ordered PbS₀.₄Se₀.₆ (space group R3m, rhombohedral) by r2SCAN meta-GGA → effective mass of electrons 0.43 m₀
Cd4S3Te (space group Pmn21) by r2SCAN meta-GGA → effective mass of electrons 0.14 m₀